We ran HSE06//r²SCAN+rVV10 on one Ge adatom on bare α-quartz SiO2(0001) with a siloxane-closed (Si–O–Si) termination (remark: the same calculation in r2SCAN+rVV10 missed its lab check on barriers) and found that its lowest hopping diffusion barrier is 0.109 eV and its activation energy for surface diffusion by hopping, second-lowest-barrier direction is 0.119 eV. We ran RPBE on a single Zr adatom on Al(111) (remark: the same calculation in r2SCAN+rVV10 missed its lab check on barriers) and found that its lowest hopping diffusion barrier is 0.089 eV. We ran RPBE on a Co adatom on Ru(10-10) (remark: the same calculation in r2SCAN+rVV10 missed its lab check on barriers; the slab's magnetism may be an artefact) and found that its lowest hopping diffusion barrier is 0.368 eV and its activation energy for surface diffusion by hopping, second-lowest-barrier direction is 0.866 eV. When a single rhodium adatom supported on monolayer SnS2 in the 1T phase is calculated with r²SCAN+rVV10 (remark: this method missed its lab check on barriers), the lowest hopping diffusion barrier is 1.697 eV. We ran PBEsol on a Pb adatom on Mo(110) (remark: the same calculation in r2SCAN+rVV10 missed its lab check on barriers) and found that its lowest hopping diffusion barrier is 0.303 eV. We ran PBEsol on a Pd adatom on Rh(110) (remark: the same calculation in r2SCAN+rVV10 missed its lab check on barriers) and found that its lowest hopping diffusion barrier is 0.629 eV, its activation energy for surface diffusion by hopping, second-lowest-barrier direction is 1.436 eV and its E_a (exchange mechanism, adatom with surface atom) is 1.084 eV. We ran HSE06//r²SCAN+rVV10 on a single Nb adatom on a MoTe2 monolayer (remark: the same calculation in r2SCAN+rVV10 missed its lab check on barriers; the adatom is metastable, as it's lower once it enters or rearranges the surface) and found that its lowest hopping diffusion barrier is 0.516 eV. When a single Pb adatom on Cu(100) is calculated with PBEsol (remark: the same calculation in r2SCAN+rVV10 missed its lab check on barriers), the lowest hopping diffusion barrier is 0.370 eV. We ran PBEsol on a single H adatom on a WS2 monolayer (remark: the same calculation in r2SCAN+rVV10 missed its lab check on barriers) and found that its lowest hopping diffusion barrier is 0.233 eV. When an Y adatom on Ir(100) is calculated with r²SCAN+rVV10 (remark: this method missed its lab check on barriers), the lowest hopping diffusion barrier is 0.704 eV. When a Ge adatom on Zr(0001) is calculated with r²SCAN+rVV10 (remark: this method missed its lab check on barriers; the slab's magnetism may be an artefact), the lowest hopping diffusion barrier is 0.114 eV. When Ag/WC(0001) (W-terminated, clean), single adatom is calculated with rev-vdW-DF2 (remark: the same calculation in r2SCAN+rVV10 missed its lab check on barriers), the lowest hopping diffusion barrier is 0.145 eV. When an isolated Pt adatom on Ni(111) under 1.5% biaxial compressive strain is calculated with RPBE (remark: not checked against measurements), the lowest hopping diffusion barrier is 0.075 eV. When one V adatom on O/TiN(111) (θ_O = 1 ML, O on the sites of the next N layer) is calculated with RPBE (remark: the same calculation in r2SCAN+rVV10 missed its lab check on barriers; functionals disagree on its spin; an idealized termination), the lowest hopping diffusion barrier is 0.823 eV. We ran r²SCAN+rVV10 on a single Zn adatom on Ag(100) (remark: this method missed its lab check on barriers) and found that its lowest hopping diffusion barrier is 0.373 eV and its E_a (exchange mechanism, adatom with surface atom) is 0.509 eV. When a Zr adatom on W(100) is calculated with PBEsol (remark: the same calculation in r2SCAN+rVV10 missed its lab check on barriers), the lowest hopping diffusion barrier is 1.206 eV and the activation energy for surface diffusion by hopping, second-lowest-barrier direction is 1.242 eV. When Pt/MgO(100) (single adatom, bare surface) is calculated with rev-vdW-DF2 (remark: the same calculation in r2SCAN+rVV10 missed its lab check on barriers), the lowest hopping diffusion barrier is 0.968 eV. When a single adatom of W on the Ta(110) substrate capped with one pseudomorphic Mo layer is calculated with r²SCAN+rVV10 (remark: not checked against measurements; the added element's arrangement is assumed), the lowest hopping diffusion barrier is 0.766 eV and the E_a (exchange mechanism, adatom with surface atom) is 1.081 eV. When a Ta adatom on Fe(100) is calculated with RPBE (remark: the same calculation in r2SCAN+rVV10 missed its lab check on barriers), the lowest hopping diffusion barrier is 0.500 eV and the E_a (exchange mechanism, adatom with surface atom) is 0.644 eV. When a Mg adatom on Pt(111) is calculated with r²SCAN+rVV10 (remark: this method missed its lab check on barriers; the program warned about an electronic state), the lowest hopping diffusion barrier is 0.145 eV. We ran PBEsol on Fe/GaN(10-10) (single adatom, bare surface) (remark: the same calculation in r2SCAN+rVV10 missed its lab check on barriers; the adatom is metastable, as it's lower once it enters or rearranges the surface) and found that its lowest hopping diffusion barrier is 0.269 eV and its activation energy for surface diffusion by hopping, second-lowest-barrier direction is 1.360 eV. We ran PBEsol on a single Cl adatom on bare rutile TiO2(110) (remark: the same calculation in r2SCAN+rVV10 missed its lab check on barriers; depends on the slab's thickness) and found that its lowest hopping diffusion barrier is 0.369 eV and its activation energy for surface diffusion by hopping, second-lowest-barrier direction is 0.738 eV. We ran r²SCAN+rVV10 on a single Ni adatom on 1.5% biaxially tensile-strained Ti(0001) (remark: not checked against measurements; the adatom is metastable, as it's lower once it enters or rearranges the surface; the saddle is unconfirmed) and found that its lowest hopping diffusion barrier is 0.121 eV. When Cl/InAs(110) (single adatom, bare surface) is calculated with rev-vdW-DF2 (remark: the same calculation in r2SCAN+rVV10 missed its lab check on barriers), the lowest hopping diffusion barrier is 0.282 eV and the activation energy for surface diffusion by hopping, second-lowest-barrier direction is 0.933 eV. When a Pt adatom on Nb(100) is calculated with RPBE (remark: the same calculation in r2SCAN+rVV10 missed its lab check on barriers), the lowest hopping diffusion barrier is 1.100 eV and the E_a (exchange mechanism, adatom with surface atom) is 1.370 eV. When an individual tin atom on otherwise adsorbate-free silicon (100) with rows of buckled dimers forming a p(2×2) structure is calculated with r²SCAN+rVV10 (remark: this method missed its lab check on barriers; the search for paths was incomplete; assumes that the spin changes freely along the path), the lowest hopping diffusion barrier is 0.445 eV. When a Bi adatom on Au(111) is calculated with PBEsol (remark: the same calculation in r2SCAN+rVV10 missed its lab check on barriers), the lowest hopping diffusion barrier is 0.162 eV. When a Ti adatom on Zn(0001) is calculated with r²SCAN+rVV10 (remark: this method missed its lab check on barriers; functionals disagree on its spin), the lowest hopping diffusion barrier is 0.249 eV. We ran PBEsol on a Pt adatom on Hf(0001) (remark: the same calculation in r2SCAN+rVV10 missed its lab check on barriers) and found that its lowest hopping diffusion barrier is 0.365 eV. We ran HSE06//r²SCAN+rVV10 on an isolated Sn adatom on clean wurtzite ZnO(10-10) (remark: the same calculation in r2SCAN+rVV10 missed its lab check on barriers; the adatom is metastable, as it's lower once it enters or rearranges the surface; assumes that the spin changes freely along the path) and found that its lowest hopping diffusion barrier is 0.425 eV and its activation energy for surface diffusion by hopping, second-lowest-barrier direction is 1.374 eV. We ran r²SCAN+rVV10 on a single oxygen adatom supported on monolayer HfS2 in the 1T phase (remark: this method missed its lab check on barriers; the adatom is metastable, as it's lower once it enters or rearranges the surface; it may sink or react before it hops) and found that its lowest hopping diffusion barrier is 1.544 eV. We ran rev-vdW-DF2 on a single Co adatom on monolayer 1T-HfSe2 (remark: the same calculation in r2SCAN+rVV10 missed its lab check on barriers; functionals disagree on its spin) and found that its lowest hopping diffusion barrier is 0.903 eV.